Simulation summary

At the DD-PBE0 on HSE06 geometries level, Nb on Hf's site next to a vacancy of O in monoclinic HfO2 [P21/c] (charge +2, spin 1/2, on the O site with 3 Hf at a mean 2.08 Å, about C1 symmetry, nucleus: Nb with 6 O at 1.92 to 2.24 Å, part of the defect and with the most spin) (remark: transition-metal guests' couplings missed their lab check; the orbital term is left out, and may be large) shows an axial ⁹³Nb hyperfine coupling b (A∥ = a + 2b) of 58.1 MHz.